{"compound": "C₇H₁₀O₅", "space_group": "#4", "method": "HSE06+D3(BJ)", "remark": "doubtful", "hole mass (harmonic mean over directions) [m_e]": 6.801}
{"compound": "Ba5Pt2Sn", "space_group": "I4/mcm", "method": "DFT-PBEsol", "shear modulus (Hill average) [GPa]": 11.93, "Young's modulus (Hill average) [GPa]": 31.53, "elastic constant C11 [GPa]": 43.82, "elastic constant C12 [GPa]": 30.31, "elastic constant C13 [GPa]": 20.56, "elastic constant C33 [GPa]": 38.36}
{"compound": "ordered ZrSi₁.₂₅Ge₀.₇₅", "space_group": "#8", "method": "DFT-HSE06", "energy of formation [eV per atom]": -0.7}
{"compound": "V₂ZrSiC₄", "space_group": "#156", "method": "MS-PBEl", "volume [Å³ per atom]": 12}
{"compound": "AlRh₂Nb₂Sb", "space_group": "#122", "system": "in the unit cell of Nb₂Rh₂InSb", "method": "DFT-r2SCAN", "shear modulus (Hill average) [GPa]": 67.64, "Young's modulus (Hill average) [GPa]": 174.7, "elastic constant C11 [GPa]": 220.7, "elastic constant C12 [GPa]": 101.7, "elastic constant C13 [GPa]": 99.27}
{"compound": "ZnBeTe₂", "space_group": "#115", "system": "+1.5% biaxial (001) strain at constant perpendicular cell length", "method": "PET-OMat-S+D3(BJ) (machine-learned potential)", "energy relative to the unstrained cell [meV/atom]": 4.144, "mean in-plane stress, positive in tension [GPa]": 1.705}
{"compound": "Al₂Pt₂Lu", "space_group": "#129", "system": "+2% axial strain along [110] at fixed cross-section", "method": "SG4", "density of states within about 0.2 eV of the Fermi level [states/eV per atom]": 0.467, "energy relative to the unstrained cell [meV/atom]": 4.553, "uniaxial stress, positive in tension [GPa]": 4.121}
{"compound": "NaCaPbNbO6", "space_group": "F-43m", "system": "on the lattice of NaSrPbNbO6", "method": "DFT-HSE06", "theoretical smallest direct gap [eV]": 3.508}
{"compound": "ordered Rb₀.₅Li₀.₅HBrCl", "space_group": "#5", "method": "DFT-PBEsol", "hole mass (harmonic mean over directions) [m_e]": 1.602}
{"compound": "ordered In₀.₆₂₅Ga₀.₃₇₅Te", "space_group": "#156", "method": "PET-OMAD-S+D3(BJ) (machine-learned potential)", "volume [Å³ per atom]": 31}
{"compound": "TaNb3As2P2", "space_group": "Cm", "system": "+2.25% biaxial strain in the (001) plane, other dimensions held", "method": "DFT-PBEsol", "energy relative to the unstrained cell [meV/atom]": 19.95, "mean in-plane stress, positive in tension [GPa]": 8.594}
{"compound": "niobium monotelluride", "space_group": "#194", "system": "+2% biaxial (11-20) strain at constant perpendicular cell length", "method": "DFT-PBEsol", "density of states within about 0.2 eV of the Fermi level [states/eV per atom]": 0.547, "mean Fermi velocity [10⁵ m/s]": 3.602, "energy relative to the unstrained cell [meV/atom]": 14.40, "mean in-plane stress, positive in tension [GPa]": 5.069}
{"compound": "AuZrMg", "space_group": "#129", "method": "PBEsol+SOC", "density of states within about 0.2 eV of the Fermi level [states/eV per atom]": 0.370}
{"compound": "Ga₃NAs₂", "space_group": "#119", "system": "biaxial ε∥ = -0.8%, (001) plane", "method": "DFT-r2SCAN", "lattice constant a [Å]": 3.725, "lattice constant c [Å]": 15.79, "density [g/cm³]": 5.653, "mean distance to the nearest neighbour [Å]": 2.240, "shortest distance from As to its first shell of neighbours [Å]": 2.383, "longest distance from As to its first shell of neighbours [Å]": 2.390}
{"compound": "Ni₁₅CoFe₄", "space_group": "#123", "method": "vdW-DF2", "density of states within about 0.4 eV of the Fermi level [states/eV per atom]": 1.071, "spin polarisation near the Fermi level [%]": -64.48, "largest spin moment on one atom [μB]": 2.769}
{"compound": "CdK₂GeSe₃S", "space_group": "#3", "method": "DFT-PBEsol", "mean electron mass [electron masses]": 0.45}